First-principles data

1. rutile TiO<sub>2</sub> with 2 Ga_Ti and 1 V_O per 8-f.u. cell, lowest-energy configuration found, (110) film epitaxially strained to RuO<sub>2</sub>, space group P1, axes of the ideal rutile cell with a ≤ b: DFT-LDA (remark: not checked against measurements; for one orientation of the dopants) lattice constant a 4.453 Å, lattice constant b 4.463 Å, lattice constant c 3.078 Å, volume per formula unit 30.55 Å³, largest deviation of a cell angle from 90° 2.5 degrees
2. amorphous mixed oxide of indium, gallium and zinc in the atomic proportions 1:1:2, Zn atom (bonded to 5 O; to 4 O without the defect; 2.60 Å from the defect) at interstitial H (charge +1; as a hydroxyl; nearest metals Zn at 2.5 Å, Zn at 2.6 Å, In at 2.8 Å, Zn at 2.8 Å and Zn at 2.9 Å): LAK on r²SCAN geometries (remark: such values missed their lab check; a learned potential made the glass) quadrupole coupling C_Q of ⁶⁷Zn 15.4 MHz
3. Rh(111) bearing 4.0 terrace Br per nm², etch step *RhBr + *Br → RhBr2(g) (the Rh is an adatom, and takes Br from the terrace), 0.99 nm^2 surface supercell: rev-vdW-DF2//r²SCAN+rVV10 (remark: not checked against measurements; a higher saddle may lie on the way; another form of the site takes a further ligand with no barrier; its electronic state is in doubt; r2SCAN+rVV10's magnetism here may be an artefact) activation barrier 0.12 eV, reverse barrier (from the adsorbed products) 0.47 eV
4. cubic Pt [Fm-3m], [110] tensile deformation with full transverse and shear relaxation: r2SCAN meta-GGA (remark: a lower, probably false magnetic state was set aside; sensitive to the electronic smearing) true tensile stress (at 1% tensile strain) 1.06 GPa, true tensile stress (at 1.75% tensile strain) 1.50 GPa, true tensile stress (at 2.1% tensile strain) 1.62 GPa, true tensile stress (at 2.5% tensile strain) 1.69 GPa, true tensile stress (at 3% tensile strain) 1.71 GPa, true tensile stress (at 3.8% tensile strain) 1.65 GPa
5. Nb5Si3 [I4/mcm]: rev-vdW-DF2 highest phonon frequency, without LO-TO splitting 462 cm-1, zero-point energy 0.046 eV/atom, vibrational entropy at 298 K per mole of formula units 196.2 J/(mol K)
6. a-InGaZnO<sub>4</sub> (6.9 OH/nm²), C atom (bonded to 3 H and N; one of 2 alike) of intact adsorbed SiH3(NMe2), at a coverage of 0.86/nm²: r²SCAN ΔSCF on r²SCAN+rVV10 geometries (remark: its lab check passed, but had no case like this; one small patch, and a learned potential made the glass; the surface is metastable, as it has a lower form; partly dissociated, with a bond stretched by over 18%) core-level C 1s binding energy (from the vacuum level of the adsorbate-free surface, calibrated to one measured line) 290.51 eV
7. freestanding ZrO<sub>2</sub> membrane with (001) faces and 8 cation layers, derived from the polar oIII polymorph (Pca2_1), bulk P ∥ c, 2 H<sub>2</sub>O/face taken up in a 27 Å² cell, P+ and P− faces as cut: HSE06 on r²SCAN+rVV10 geometries (remark: not checked against measurements; the film left that phase as it relaxed, and what it became depends on the search; sensitive to the arrangement of H; the k-mesh can miss a band edge) ionisation energy (polarization's positive face) 5.87 eV, ionisation energy (polarization's negative face) 6.55 eV, electron affinity (polarization's positive face) 0.65 eV, electron affinity (polarization's negative face) 1.33 eV, calculated band gap (counting any surface states) 5.22 eV
8. Cu segregant at the Σ3 (111)[1-10] STGB in bcc Mo, area per solute atom of 0.69 nm²: r2SCAN meta-GGA (remark: this method missed its lab check) segregation energy from a substitutional site in bulk Mo (negative if bound) (most stable site) -1.09 eV
9. amorphous mixed oxide of indium, gallium and zinc in the atomic proportions 2:1:3, In atom (bonded to 5 O at 2.07 to 2.20 Å) (the lower in coupling of 2 such), undefected host, quenched structure no. 2: LAK on r²SCAN geometries (remark: such values missed their lab check, which had only other elements; a learned potential made the glass) quadrupole coupling C_Q of ¹¹⁵In -82 MHz
10. the reaction Al(N(CH3)2)(CH3)* → Al(CH3)* + N(CH3)2* on Al-terminated Al3Ta(110): harmonic transition-state theory on rev-vdW-DF2 (remark: this method missed its lab check on barriers) log10 of the forward rate constant in s⁻¹ (200 °C) 3.3, log10 of the forward rate constant in s⁻¹ (300 °C) 5.1, log10 of the forward rate constant in s⁻¹ (400 °C) 6.3, log10 of the backward rate constant in s⁻¹ (300 °C, per site at unit coverages) 9.1
11. single gas-phase pair of neutral Fe and Kr atoms, energies in the center-of-mass system, classical scattering by the repulsive branch of the lowest state identified: scalar-relativistic MP2 (remark: not checked against measurements; less sure, as one determinant describes the pair poorly; far from CCSD(T), as second order isn't enough) momentum-transfer cross section (at 100 eV) 3.79 Å², momentum-transfer cross section (at 300 eV) 2.36 Å², momentum-transfer cross section (at 1000 eV) 1.29 Å², momentum-transfer cross section (at 3000 eV) 0.650 Å²
12. amorphous Ga-Zn oxide (Ga:Zn = 1:2), Ga atom (bonded to 4 O; 3.58 Å from the defect) at interstitial H (charge -1; as H on metal; nearest metals Zn at 1.6 Å, Zn at 1.6 Å, Zn at 2.6 Å, Zn at 2.8 Å and Zn at 3.5 Å): r2SCAN meta-GGA (remark: not checked against measurements; a learned potential made the glass; usually not the lowest form at this charge; includes a lasting rearrangement of the glass; without the cell's charged background, about 0.2 eV higher per unit of positive charge; with the core hole its sign may differ) initial-state Ga 1s binding-energy shift (relative to its element's mean in the defect-free film) 0.07 eV, initial-state Ga 1s binding-energy shift (relative to the same atom without the defect) 0.31 eV
13. Al3Sc [Pm-3m], free-standing 0.71 nm thick (111) film, 3 atomic layers, with 3.5 N atoms/nm² adsorbed in an ordered layer on the top face: r2SCAN meta-GGA density of states at the Fermi level (per atom of the conductor) 0.560 states/(eV atom)
14. reaction Ru(EtCp)2(g) + 1/2 [AlCl3]2(g) + 13/2 H2(g) → RuAl(s) + 7 C2H4(g) + 3 HCl(g): r²SCAN+rVV10//rev-vdW-DF2 (remark: this method missed its lab check, putting depositions too far uphill) electronic reaction energy 4.91 eV, reaction free energy with each gas at 1 bar (200 °C) 2.87 eV, reaction free energy with each gas at 1 bar (300 °C) 2.35 eV, reaction free energy with each gas at 1 bar (400 °C) 1.86 eV
15. the gas-phase reaction Ru(EtCp)(dmpd) + C6H5OH → Ru(OC6H5)(dmpd) + EtCpH, second reactant: a molecular model of a phenolic hydroxyl; surface modeled: an oxidised carbon mask, or a resist; EtCpH: 1-ethylcyclopentadiene, dmpd: 2,4-dimethylpentadienyl: ωB97X-D3(BJ) activation entropy at 298 K and 1 bar (from separated reactants, singlet path) -195.6 J/(mol K), zero-point contribution to the activation enthalpy (from separated reactants, singlet path) -10.0 kJ/mol
16. aqueous cleavage of the Si-O bond of SiF2-O in the ring SiF2O(SiH2O)4 (a cluster model of SiO2) by acid hydrolysis with H3O⁺, 3 additional explicit H₂O, etchant at 1 mol L⁻¹, alternative pathway (associative) rather than the lowest found: ωB97M-V/C-PCM//B3LYP-D4 (remark: this method missed its lab check; probably too high, as the hydronium must stay beside the bond) Gibbs energy barrier at 25 °C (largest rise from the reactants or any minimum reached first) 106.4 kJ/mol